DFT results

MgCdO2 (R-3m) by r2SCAN → mean electron mass 0.26 electron masses
trigonal Mg₄CuAsS₃ (P3m1) by r2SCAN → mean electron mass 0.20 electron masses
RaPoO3 (R3c) by r2SCAN → mean electron mass 0.60 electron masses
rhombohedral SnGeO₃ (R-3) by r2SCAN → mean electron mass 1.02 electron masses
orthorhombic CaGeN₂ (Pna2₁) by r2SCAN → mean electron mass 0.35 electron masses
CaZrN2 (R-3m) by r2SCAN → mean electron mass 0.32 electron masses
triclinic AlGeTe₃ (P-1) by r2SCAN+D4 → mean electron mass 0.38 electron masses
KLuSe2 (R-3m) by r2SCAN → mean electron mass 0.52 electron masses
rhombohedral AgSbCl₆ (R-3) by r2SCAN+rVV10 → mean electron mass 0.78 electron masses
Li2GaAlO4 (P2/m) by r2SCAN → mean electron mass 0.50 electron masses
Mg3Ga2As4 (C2) by r2SCAN+rVV10 → mean electron mass 0.18 electron masses
tetragonal TiRa₂O₄ (I4/mmm) by r2SCAN → mean electron mass 0.77 electron masses
trigonal BeLi₂SbH (P3m1) by r2SCAN → mean electron mass 0.51 electron masses
vacancy-ordered double perovskite potassium hexachloropalladate(IV) (Fm-3m) by r2SCAN+rVV10 → mean electron mass 0.64 electron masses
trigonal SeS₂ (selenium disulfide) (P-3m1) by r2SCAN → mean electron mass 0.17 electron masses
orthorhombic Pt₃MgO₆ (Cmmm) by r2SCAN → mean electron mass 2.36 electron masses
rhombohedral Mg₃TeO₆ (magnesium orthotellurate) (R3) by r2SCAN → mean electron mass 0.48 electron masses
monoclinic CaSb₂S₃I₂ (C2/m) by r2SCAN+rVV10 → mean electron mass 0.43 electron masses
monoclinic Cd₂Ba₂As₃ (C2/m) by r2SCAN+rVV10 → mean electron mass 0.30 electron masses
wurtzite AlSb (P63mc) by r2SCAN+rVV10 → mean electron mass 0.30 electron masses [experimental value: AlSb (F-43m): electron mass = 0.3 m_e (optical)]
monoclinic Ta₂SnZnO₈ (P2) by r2SCAN → mean electron mass 1.53 electron masses
rhombohedral AgInS₂ (silver indium sulfide) (R-3m) by r2SCAN+rVV10 → mean electron mass 0.37 electron masses
rhombohedral BiBO₃ (bismuth orthoborate) (R-3c) by r2SCAN → mean electron mass 0.88 electron masses
orthorhombic BiCl₃ (bismuth chloride) (Pnnm) by r2SCAN+D4 → mean electron mass 1.06 electron masses
tetragonal ScAuCs₂I₆ (P4/mmm) by r2SCAN+rVV10 → mean electron mass 0.27 electron masses
rhombohedral GaLiGe₂O₆ (R3) by r2SCAN → mean electron mass 0.33 electron masses
tetragonal V₂O₅ (vanadium pentoxide) (P4/nmm) by r2SCAN+rVV10 → mean electron mass 1.56 electron masses
tetragonal Hg₄SiO₄ (I4₁/a) by r2SCAN → mean electron mass 0.38 electron masses
orthorhombic Li₅AsSe₄Br₂ (Amm2) by r2SCAN → mean electron mass 1.03 electron masses
monoclinic Cd₂As₃I (C2/c) by r2SCAN+rVV10 → mean electron mass 0.29 electron masses
CsSnI3 (P4/mbm) by r2SCAN → mean electron mass 0.15 electron masses
Cs2TlBiBr6 (Fm-3m) by r2SCAN+rVV10 → mean electron mass 0.29 electron masses